{"formula": "ZrO2 (polar orthorhombic Pca2₁) doped with Ba on 3.12% of the cation sublattice and charge-balanced by vacancies on 1.56% of O sites", "case": "(111) layer under equibiaxial strain of +2%, one Zr31BaO63 special quasi-random cell, domain-wall-free switching with interchange of spacer and polar sublayers", "xc": "PBEsol", "remark": "the same calculation in r2SCAN+rVV10 missed its lab check; real films switch at far lower fields", "ideal coercive field from the steepest point of the switching energy profile, forward [MV/cm]": 6.4, "backward intrinsic coercive field (maximum-slope estimate from the switching path) [MV/cm]": 6.7}
{"formula": "ZrO2 (polar orthorhombic Pca2₁) doped with Sc on 6.25% of the cation sublattice and charge-balanced by vacancies on 1.56% of O sites", "case": "(111) layer under equibiaxial strain of 0%, one Zr30Sc2O63 special quasi-random cell, domain-wall-free switching with interchange of spacer and polar sublayers", "xc": "r2SCAN+rVV10", "remark": "this method missed its lab check; real films switch at far lower fields", "ideal coercive field from the steepest point of the switching energy profile, forward [MV/cm]": 8.5, "backward intrinsic coercive field (maximum-slope estimate from the switching path) [MV/cm]": 7.3}
{"formula": "polar o-phase HfO2 (Pca2_1) doped with Sc on 6.25% of cation sites, with 1.56% of the O sites vacant for charge compensation and a further 1.56% vacant uncompensated", "case": "all stresses relaxed to zero, one SQS model Hf30Sc2O62, homogeneous (not domain-wall) switching with polar and spacer layers swapped", "xc": "r2SCAN", "remark": "the same calculation in r2SCAN+rVV10 missed its lab check; another path to the same state is lower; real films switch at far lower fields", "ideal coercive field from the steepest point of the switching energy profile, forward [MV/cm]": 14.7, "backward intrinsic coercive field (maximum-slope estimate from the switching path) [MV/cm]": 12.2}
{"formula": "Te-doped polar orthorhombic Hf0.5Zr0.5O2 (Pca2₁) with Te on 3.12% of cation sites", "case": "zero pressure, single Zr16Hf15TeO64 SQS realization, uniform (no nucleation or domain walls) switching through the tetragonal phase", "xc": "r2SCAN", "remark": "the same calculation in r2SCAN+rVV10 missed its lab check; real films switch at far lower fields", "ideal coercive field from the steepest point of the switching energy profile, forward [MV/cm]": 17.8, "backward intrinsic coercive field (maximum-slope estimate from the switching path) [MV/cm]": 16.8}